First-principles data

the reaction CH3OH* → CH2OH* + H* on Ir(100); rev-vdW-DF2 (remark: this method missed its lab check); ETS − EIS, with the adsorbed reactant as initial state 0.53 eV; TS energy vs. gas-phase reactant -0.23 eV
reaction Ru(C2H5)Cp(CO)2* → Ru(C2H5)(CO)2* + (Cp)* on Ru(10-15) precovered with 8.9 CO per nm², slab area 1.69 × 10⁻¹⁴ cm² per cell; r²SCAN+rVV10//rev-vdW-DF2 (remark: the same calculation in rev-vdW-DF2 missed its lab check on clean surfaces' barriers; the barrier may be far too high, as the path may not begin at the reactant's lowest pose; DFT didn't follow the whole path); ETS − EIS, with the adsorbed reactant as initial state 0.99 eV